DFT results

Pd5GaSe (space group P4/mmm)
functional: r²SCAN
formation energy: -0.39 eV/atom

Cu₆LuO₂₂Ta₇ (space group #5)
functional: GGA-PBEsol
formation energy: -2.25 eV/atom

AlSiCN (space group R3m)
functional: r²SCAN
formation energy: -0.91 eV/atom

Ho3Zr2Al4 (space group P63/mcm)
functional: r²SCAN
formation energy: -0.36 eV/atom

Ba₉Cd₄Sb₈Te (space group #55)
functional: r2SCANh
formation energy: -1.19 eV/atom

Au₄BaCa (space group #191)
functional: r²SCAN
formation energy: -0.79 eV/atom

Co2Pt6BeSi3 (space group F-43m)
functional: r²SCAN
formation energy: -0.59 eV/atom

Ba3Al2O5Te (space group P213)
functional: r²SCAN
formation energy: -2.93 eV/atom

CdHg₄Sr (space group #174)
functional: r²SCAN
formation energy: -0.29 eV/atom

Ag₂S₃ (space group #43)
functional: r2SCAN+rVV10
formation energy: 0.02 eV/atom

BiPb₂ (space group #164)
functional: optB86b-vdW
formation energy: 0.04 eV/atom

C₆F₅Sr₃ (space group #187)
functional: r²SCAN
formation energy: -2.25 eV/atom

B₂LuRe₃ (space group #191)
functional: r²SCAN
formation energy: -0.23 eV/atom

YCu3Sc2S6 (space group Pnma)
functional: r²SCAN
formation energy: -1.52 eV/atom

LiAuGa2 (space group Fm-3m)
functional: r²SCAN
formation energy: -0.29 eV/atom

I₃PSb₂Te₃ (space group #157)
functional: rev-vdW-DF2
formation energy: -0.15 eV/atom